DFT results

crystal, symmetry, functional, result
TaMnP, P21/m, r²SCAN, nearest-neighbour Mn–P distance 2.31 Å; nearest-neighbour Ta–P distance 2.56 Å
Eu2In, Pnma, r²SCAN, nearest-neighbour Eu–In distance 3.31 Å